Within LDA, the neutral point defect In_{La} (8-fold site) in In4YLa3 (space group P4/mmm) (supercell size: 32 atoms) is found to have an electronic density of states near the Fermi level (within about 0.4 eV) of 0.756 states/eV per atom. Within r2SCAN, a neutral Zn vacancy (12-fold site) in ScCu2Zn10 (space group P-1) (26-atom cell) is found to have an electronic density of states near the Fermi level (within about 0.4 eV) of 0.366 states/eV per atom.